{"formula": "Cu3Sn", "sg": "P63/mmc", "xc": "r2SCAN", "mean onsite force constant of the copper atoms [N/m]": 76, "mean onsite force constant of the tin atoms [N/m]": 126}
{"formula": "Sr5Bi2Te2S6", "sg": "P-3m1", "xc": "r²SCAN+rVV10", "mean onsite force constant of the strontium atoms [N/m]": 85, "mean onsite force constant of the bismuth atoms [N/m]": 89, "mean onsite force constant of the tellurium atoms [N/m]": 85, "mean onsite force constant of the sulfur atoms [N/m]": 75}
{"formula": "Br₂Na₄O", "sg": "I4/mmm, tetragonal", "xc": "r2SCAN", "mean onsite force constant of the sodium atoms [N/m]": 49, "mean onsite force constant of the oxygen atoms [N/m]": 121, "mean onsite force constant of the bromine atoms [N/m]": 30}
{"formula": "O₇Ti₂V₂", "sg": "P1, triclinic", "xc": "r²SCAN+U", "mean onsite force constant of the titanium atoms [N/m]": 454, "mean onsite force constant of the vanadium atoms [N/m]": 298, "mean onsite force constant of the oxygen atoms [N/m]": 211}
{"formula": "O₃PbTi", "sg": "R3̄, rhombohedral", "xc": "r²SCAN+rVV10", "mean onsite force constant of the lead atoms [N/m]": 151, "mean onsite force constant of the titanium atoms [N/m]": 310, "mean onsite force constant of the oxygen atoms [N/m]": 189}
{"formula": "Rb2Bi2(SeO3)3F2", "sg": "Cm", "xc": "r2SCAN", "mean onsite force constant of the rubidium atoms [N/m]": 46, "mean onsite force constant of the bismuth atoms [N/m]": 172, "mean onsite force constant of the selenium atoms [N/m]": 542, "mean onsite force constant of the oxygen atoms [N/m]": 200, "mean onsite force constant of the fluorine atoms [N/m]": 74}
{"formula": "CsEuS₄Si", "sg": "P2₁2₁2₁, orthorhombic", "xc": "r²SCAN+rVV10", "mean onsite force constant of the cesium atoms [N/m]": 27, "mean onsite force constant of the europium atoms [N/m]": 108, "mean onsite force constant of the silicon atoms [N/m]": 295, "mean onsite force constant of the sulfur atoms [N/m]": 129}
{"formula": "Be₃(PO₄)₂·2H₂O", "sg": "C2/c, monoclinic", "xc": "r2SCAN", "mean onsite force constant of the beryllium atoms [N/m]": 266, "mean onsite force constant of the hydrogen atoms [N/m]": 270, "mean onsite force constant of the phosphorus atoms [N/m]": 1073, "mean onsite force constant of the oxygen atoms [N/m]": 441}
{"formula": "stillwellite-type BGeO₅Pr", "sg": "P3₁, trigonal", "xc": "r2SCAN", "mean onsite force constant of the praseodymium atoms [N/m]": 191, "mean onsite force constant of the germanium atoms [N/m]": 619, "mean onsite force constant of the boron atoms [N/m]": 473, "mean onsite force constant of the oxygen atoms [N/m]": 306}
{"formula": "In₃Se₃Te", "sg": "R3̄, rhombohedral", "xc": "r²SCAN+rVV10", "mean onsite force constant of the indium atoms [N/m]": 98, "mean onsite force constant of the tellurium atoms [N/m]": 68, "mean onsite force constant of the selenium atoms [N/m]": 101}
{"formula": "calcite-type BFeO₃", "xc": "r²SCAN+U", "mean onsite force constant of the iron atoms [N/m]": 233, "mean onsite force constant of the boron atoms [N/m]": 598, "mean onsite force constant of the oxygen atoms [N/m]": 335}
{"formula": "F₉Ga₂In", "sg": "P321, trigonal", "xc": "r2SCAN", "mean onsite force constant of the indium atoms [N/m]": 334, "mean onsite force constant of the gallium atoms [N/m]": 363, "mean onsite force constant of the fluorine atoms [N/m]": 145}
{"formula": "scheelite-type ErO₄V", "xc": "r2SCAN", "mean onsite force constant of the erbium atoms [N/m]": 201, "mean onsite force constant of the vanadium atoms [N/m]": 719, "mean onsite force constant of the oxygen atoms [N/m]": 240}
{"formula": "CaCu₃O₄", "sg": "Cmmm, orthorhombic", "xc": "r2SCAN", "mean onsite force constant of the calcium atoms [N/m]": 98, "mean onsite force constant of the copper atoms [N/m]": 243, "mean onsite force constant of the oxygen atoms [N/m]": 171}
{"formula": "MnPSe₃", "sg": "C2/m, monoclinic", "xc": "r²SCAN+rVV10", "mean onsite force constant of the manganese atoms [N/m]": 63, "mean onsite force constant of the phosphorus atoms [N/m]": 296, "mean onsite force constant of the selenium atoms [N/m]": 122}
{"formula": "Ag₆AsF₁₂", "sg": "R3̄, rhombohedral", "xc": "r2SCAN", "mean onsite force constant of the silver atoms [N/m]": 83, "mean onsite force constant of the arsenic atoms [N/m]": 764, "mean onsite force constant of the fluorine atoms [N/m]": 113}
{"formula": "Bi₂O₅Sr₂", "sg": "P2₁/c, monoclinic", "xc": "r2SCAN", "mean onsite force constant of the strontium atoms [N/m]": 110, "mean onsite force constant of the bismuth atoms [N/m]": 270, "mean onsite force constant of the oxygen atoms [N/m]": 131}
{"formula": "delta′-O₃SiSr", "xc": "r2SCAN", "mean onsite force constant of the strontium atoms [N/m]": 119, "mean onsite force constant of the silicon atoms [N/m]": 747, "mean onsite force constant of the oxygen atoms [N/m]": 302}
{"formula": "BiMg₂MnO₆", "sg": "R3, rhombohedral", "xc": "r²SCAN+U", "mean onsite force constant of the bismuth atoms [N/m]": 264, "mean onsite force constant of the magnesium atoms [N/m]": 167, "mean onsite force constant of the manganese atoms [N/m]": 377, "mean onsite force constant of the oxygen atoms [N/m]": 177}
{"formula": "CuLa₄LiO₈", "sg": "Cmmm, orthorhombic", "xc": "r2SCAN", "mean onsite force constant of the lithium atoms [N/m]": 82, "mean onsite force constant of the lanthanum atoms [N/m]": 181, "mean onsite force constant of the copper atoms [N/m]": 488, "mean onsite force constant of the oxygen atoms [N/m]": 143}
{"formula": "In₄Se₈Sn", "sg": "R3m, rhombohedral", "xc": "r²SCAN+rVV10", "mean onsite force constant of the indium atoms [N/m]": 111, "mean onsite force constant of the tin atoms [N/m]": 139, "mean onsite force constant of the selenium atoms [N/m]": 104}
{"formula": "RbDy(SO4)2", "sg": "Pnna", "xc": "r2SCAN", "mean onsite force constant of the rubidium atoms [N/m]": 32, "mean onsite force constant of the dysprosium atoms [N/m]": 215, "mean onsite force constant of the sulfur atoms [N/m]": 1242, "mean onsite force constant of the oxygen atoms [N/m]": 365}
{"formula": "cubic B₇BrCu₃O₁₃", "xc": "r2SCAN", "mean onsite force constant of the copper atoms [N/m]": 171, "mean onsite force constant of the boron atoms [N/m]": 529, "mean onsite force constant of the oxygen atoms [N/m]": 433, "mean onsite force constant of the bromine atoms [N/m]": 45}
{"formula": "CsH₃Li₂O₃", "sg": "P2₁/m, monoclinic", "xc": "r2SCAN", "mean onsite force constant of the cesium atoms [N/m]": 47, "mean onsite force constant of the lithium atoms [N/m]": 81, "mean onsite force constant of the oxygen atoms [N/m]": 334, "mean onsite force constant of the hydrogen atoms [N/m]": 282}
{"formula": "HgI2-type Cl₂Zn", "xc": "r²SCAN+rVV10", "mean onsite force constant of the zinc atoms [N/m]": 126, "mean onsite force constant of the chlorine atoms [N/m]": 93}
{"formula": "BiF3", "sg": "Pnma", "xc": "r2SCAN", "mean onsite force constant of the bismuth atoms [N/m]": 187, "mean onsite force constant of the fluorine atoms [N/m]": 74}
{"formula": "AlLaTe₂", "sg": "Pm, monoclinic", "xc": "r²SCAN+rVV10", "mean onsite force constant of the lanthanum atoms [N/m]": 112, "mean onsite force constant of the aluminum atoms [N/m]": 78, "mean onsite force constant of the tellurium atoms [N/m]": 89}
{"formula": "Ga₅W₂", "sg": "P4/mbm, tetragonal", "xc": "r2SCAN", "mean onsite force constant of the tungsten atoms [N/m]": 224, "mean onsite force constant of the gallium atoms [N/m]": 115}
{"formula": "O₆PdV₂", "sg": "C2/c, monoclinic", "xc": "r2SCAN", "mean onsite force constant of the palladium atoms [N/m]": 319, "mean onsite force constant of the vanadium atoms [N/m]": 712, "mean onsite force constant of the oxygen atoms [N/m]": 253}
{"formula": "Na₄P₂S₆", "sg": "C2/m, monoclinic", "xc": "r2SCAN", "mean onsite force constant of the sodium atoms [N/m]": 33, "mean onsite force constant of the phosphorus atoms [N/m]": 380, "mean onsite force constant of the sulfur atoms [N/m]": 140}
{"formula": "IrMgNi₂O₆", "sg": "R3, rhombohedral", "xc": "r²SCAN+U", "mean onsite force constant of the magnesium atoms [N/m]": 154, "mean onsite force constant of the nickel atoms [N/m]": 217, "mean onsite force constant of the iridium atoms [N/m]": 708, "mean onsite force constant of the oxygen atoms [N/m]": 220}
{"formula": "AlCrO₆V₂", "sg": "R3, rhombohedral", "xc": "r²SCAN+U", "mean onsite force constant of the aluminum atoms [N/m]": 278, "mean onsite force constant of the chromium atoms [N/m]": 343, "mean onsite force constant of the vanadium atoms [N/m]": 312, "mean onsite force constant of the oxygen atoms [N/m]": 232}